DFT results

Cu [Fm-3m], Si-H pair (Si on Cu's site and interstitial H), 108-site supercell, 3.99 Å apart, sharing 1 host neighbour, H beside 6 Cu by r2SCAN meta-GGA => shortest H-Cu interatomic distance 1.82 Å
pair of neutral Rh and Au atoms in vacuum, lowest-lying state found, unrestricted orbitals by scalar-relativistic r²SCAN => expectation value of S² at a separation of 0.4 Å 6.01, expectation value of S² at a separation of 0.45 Å 2.96, expectation value of S² at a separation of 0.5 Å 0.05, expectation value of S² at a separation of 0.6 Å 0.35, expectation value of S² at a separation of 0.7 Å 0.00, expectation value of S² at a separation of 0.8 Å 2.01
aqueous [MoO3(H3SiO4)]⁻, tetrahedral, singlet, ligand bound by 1 O, protonated at O ×3; ligand, in any protonation state: silicate by ωB97M-V/SMD//B3LYP-D4 with no outer waters => IAO net charge q(Mo) 1.88 e, net charge on the H<sub>3</sub>SiO<sub>4</sub> ligand from IAO population analysis -0.49 e, average partial charge on an oxo oxygen atom from intrinsic atomic orbital analysis -0.80 e, IAO partial charge of the most positively charged hydrogen atom 0.425 e
amorphous InGaZnO4, O atom (bonded to 1 In, 1 Ga and 2 Zn; 3.32 Å from the defect) at an O vacancy holding one H (charge +1; as H on metal; the missing O was bonded to 1 In and 3 Zn; nearest metals Zn at 1.9 Å, Zn at 2.0 Å, In at 2.0 Å, Zn at 2.8 Å and Zn at 3.3 Å) by r2SCAN meta-GGA (remark: not checked against measurements; a learned potential made the glass; includes a lasting rearrangement of the glass; without the cell's charged background, about 0.2 eV higher per unit of positive charge; with the core hole its sign may differ) => initial-state ΔBE(O 1s) vs. the O mean in the defect-free film 0.21 eV, initial-state chemical shift of the O 1s XPS binding energy from the same atom's defect-free value 0.18 eV
LuPtSi [Pnma], r²SCAN geometry, b < a < c setting by HSE06 hybrid DFT => Sharvin conductance per unit area through the (111) plane 0.501 ×10¹⁵ S/m²
Gd-doped 180° (010) domain wall (Gd on the Hf site) in the polar orthorhombic Pca2_1 phase of Hf<sub>0.5</sub>Zr<sub>0.5</sub>O<sub>2</sub>, for a defect in the -1 charge state at (0, 0, 0) of the nonpolar parent cell, one per 53 Å² of wall, cation layers alternating along c, tetragonal distortion inverted, polar layers in registry, Pbca-like wall advancing as O moves through the cation plane by LDA on r²SCAN+rVV10 geometries (remark: not checked against measurements; uncorrected for its images' field, which can attract the wall) => E<sub>a</sub> for the wall step through the defect, easier direction 0.793 eV, barrier to the wall stepping through the defect in the less favorable direction 0.851 eV, overall migration barrier of the domain wall past the defect in the easier direction 0.844 eV, highest overall energy barrier for domain-wall motion past the defect in the harder direction 0.888 eV
gas-phase adduct of RuOF<sub>4</sub> with N<sub>2</sub>H<sub>4</sub> preceding protonolysis to RuO(NH<sub>2</sub>NH)F<sub>3</sub> and HF, calculated as a singlet by PW6B95-D3(BJ)//ωB97X-D3(BJ) (remark: not checked against measurements; spin-contaminated) => enthalpy minus the summed enthalpies of the isolated reactants, all at 298 K -105.0 kJ/mol
elementary step TiI4* + AlCl3* → AlCl3I* + TiI3* on the Al-terminated (110) surface of γ-TiAl by harmonic transition-state theory on rev-vdW-DF2 (remark: this method missed its lab check on barriers; DFT didn't follow the whole path) => log10(k<sub>rev</sub>/s⁻¹) at 300 °C, per site at unit coverages 4.1
molybdenum [Im-3m], under (001)[100] shear, all other stress components relaxed by DFT (PBEsol) (remark: the same calculation in r2SCAN missed its lab check) => ideal shear strength (first maximum of the true stress) 22.0 GPa
wurtzite GaN with Be on 2.08% of the cation sites and O on 2.08% of the anion sites, stress-free, one quasi-random Ga47BeN47O cell, single domain by DFT (PBEsol) (remark: not checked against measurements) => elastic constant C<sub>11</sub> 334 GPa, elastic constant C<sub>12</sub> 123 GPa, elastic constant C<sub>13</sub> 91 GPa, elastic constant C<sub>33</sub> 379 GPa, elastic constant C<sub>44</sub> 90 GPa
chlorine-passivated silicon (110) surface, reaction H(g) + Cl* → HCl(g) (abstraction by a radical) at a surface Si atom, periodic surface cell, 1.25 nm² by rev-vdW-DF2//r²SCAN+rVV10 (remark: not checked against measurements; includes the strain of a crowded layer) => precursor-state adsorption energy before reaction (negative = bound) -0.08 eV, reaction energy from separated reactants to separated products -1.09 eV, ΔE<sub>rxn</sub> from the separated reactants to the adsorbed products, prior to desorption -1.30 eV, energy required to desorb the gaseous product 0.22 eV
gallium nitride, B dopant on a Ga site next to a native N interstitial (B<sub>Ga</sub>–N<sub>i</sub>), charge -1, atom: B with 4 N at 1.44 to 1.70 Å, part of the defect by r2SCAN meta-GGA => B Bader charge q (ground state) 2.18 e
amorphous Al<sub>2</sub>O<sub>3</sub> with 7.2 OH/nm², reaction O-H* + acetone → O-(acetone·H)*, simulation cell cross-section 1.11 nm² by ωB97M-V//r²SCAN+rVV10 (remark: r2SCAN+rVV10 missed its lab check on barriers; includes a surface proton's move; one patch of a glass that a learned potential made; the slab has a lower form) => surface reaction barrier starting from the adsorbed state 1.37 eV
gaseous ZrCl2I, name: dichloroiodozirconium by PBE0-D3(BJ)//ωB97X-D3(BJ) => vertical IP 7.83 eV
pair of neutral Na and Bi atoms in vacuum, ΔE = E<sub>pair</sub> − ΣE_atom, lowest electronic state identified by scalar-relativistic ωB97M-V (remark: not checked against measurements; lacks spin-orbit coupling, which matters here) => V(r = 0.9 Å) 191.4 eV, V(r = 1 Å) 122.4 eV, V(r = 1.1 Å) 79.06 eV, V(r = 1.2 Å) 51.93 eV, V(r = 1.3 Å) 34.79 eV, V(r = 1.4 Å) 23.75 eV
amorphous SiO<sub>2</sub> with 4.1 OH/nm², reaction [C2H3O2]* + HfCp(OMe)3 → OMe* + [C2H3O2]Hf(C5H5)(OMe)2 (HfCp(OMe)3 = (cyclopentadienyl)trimethoxohafnium) at a full inhibitor layer of acetic acid (bound by AcOH + OH* → C2H3O2* + H2O; 3.4 per nm²), less one molecule per cell,, simulation cell cross-section 1.45 nm² by r²SCAN+rVV10 (remark: not checked against measurements; one patch of a glass that a learned potential made; the slab has a lower form) => transition-state energy relative to the separated reactants -0.06 eV, surface reaction barrier starting from the adsorbed state 1.10 eV, reaction energy before product desorption, relative to the separated reactants -0.86 eV, reaction energy from the separated reactants to the separated products -0.39 eV
amorphous HfO<sub>2</sub> sandwiched between TiN(001) electrodes, O atom (bonded to 3 Hf at 2.06 to 2.07 Å; 4.1 Å into the amorphous HfO2 from the electrode's outer plane) in a stack by r2SCAN meta-GGA (remark: one small model of the interface; the stack has a lower, rebuilt form) => ground-state QTAIM charge of O -1.34 e, electron gain on the core-hole atom in bands within about 1 eV of the Fermi level 0.00
La<sub>3</sub>Ta<sub>2</sub>N<sub>6</sub> [I4/mmm], cell and coordinates from the r²SCAN meta-GGA by r²SCAN + Boltzmann transport with a constant relaxation time (remark: this method missed its lab check on Hall coefficients for a constant mean free path; so anisotropic that a polycrystal's value can lie far from the mean; numerically unsure, as it hardly conducts in one direction) => ordinary Hall coefficient R<sub>0</sub> at 295 K in a weak field parallel to a (negative for electron-like carriers) -6.89 ×10⁻¹⁰ m³/C, low-field ordinary R<sub>H</sub> (295 K, H ∥ c) -13.6 ×10⁻¹⁰ m³/C, orientationally averaged weak-field ordinary Hall coefficient at 295 K -9.12 ×10⁻¹⁰ m³/C
WSi2 [I4/mmm], free-standing 0.82 nm diameter [110] nanowire, 18 atoms per repeat, as W6Si12, 300 K, current along the wire by r2SCAN meta-GGA (remark: not checked against measurements; partly reconstructed from the ideal cut) => ballistic conductance 4.11 G₀, ballistic conductance per unit area 0.599 ×10¹⁵ S/m², ballistic conductance per unit area relative to bulk 4.57, electrical conductivity normalized to the bulk value for the same constant relaxation time 2.67
gaseous CH2I2⁺, doublet, rearranged, cation of: diiodomethane by ωB97X-D3(BJ) => shortest C–H interatomic distance 1.084 Å, shortest C–I interatomic distance 2.104 Å
reaction Al(CH3CH(CH2)CH3)(EtCp)* → Al(CH3CH(CH2)CH3)* + (EtCp)* on Al/Ni-terminated NiAl(110) by harmonic transition-state theory on rev-vdW-DF2 (remark: this method missed its lab check on barriers) => lg(k<sub>fwd</sub>/s⁻¹) at 200 °C 8.2, lg(k<sub>fwd</sub>/s⁻¹) at 300 °C 8.9, lg(k<sub>fwd</sub>/s⁻¹) at 400 °C 9.4, log10(k<sub>rev</sub>/s⁻¹) at 300 °C, per site at unit coverages 9.1
clean RuAl(110), reacted CF (split into C (on Al and Ru) and F (on Al and Ru)), coverage = 1.00/nm2 by r²SCAN on r²SCAN+rVV10 geometries (remark: other products may be lower) => adsorbate-modified work function 5.08 eV
pair of neutral F and Si atoms in vacuum, lowest-energy electronic state found by scalar-relativistic r²SCAN => energy of the highest occupied orbital at an internuclear distance of 0.1 Å -2.51 eV, energy of the highest occupied orbital at an internuclear distance of 0.125 Å -2.63 eV, energy of the highest occupied orbital at an internuclear distance of 0.15 Å -1.80 eV, energy of the highest occupied orbital at an internuclear distance of 0.2 Å -5.16 eV, energy of the highest occupied orbital at an internuclear distance of 0.25 Å -6.36 eV, energy of the highest occupied orbital at an internuclear distance of 0.3 Å -6.01 eV
dissociation step *CNCO → *CN + *CO on the (0001) facet of Co by r²SCAN+rVV10//rev-vdW-DF2 (remark: not checked against measurements) => energy of reaction with all species adsorbed separately -1.38 eV